Computed values

## Zr3Se4TeS in Cm
r²SCAN+rVV10 results
average distance from the Zr site to its 6 nearest neighbors: 2.707 angstrom

## ZrSSe in C2/m
r²SCAN+rVV10 results
average distance from the Zr site to its 6 nearest neighbors: 2.629 angstrom

## ordered ZrS1.5Se0.5 in Pm
r²SCAN+D3(BJ) results
average distance from the Zr site to its 6 nearest neighbors: 2.616 angstrom

## CsLiZrBr4Cl2 in C2
DFT (r2SCAN) results
average distance from the Zr site to its 6 nearest neighbors: 2.586 angstrom

## SnZr3S8 in C2/m
r²SCAN+D3(BJ) results
average distance from the Zr site to its 6 nearest neighbors: 2.568 angstrom

## HfZr4S10 in C2/m
r²SCAN+rVV10 results
average distance from the Zr site to its 6 nearest neighbors: 2.565 angstrom

## Hf2ZrTe3H6 in Cm
DFT (PBEsol) results
average distance from the Zr site to its 6 nearest neighbors: 2.131 angstrom

## Na2Li2ZrO4 in C2/m
DFT (r2SCAN) results
average distance from the Zr site to its 6 nearest neighbors: 2.125 angstrom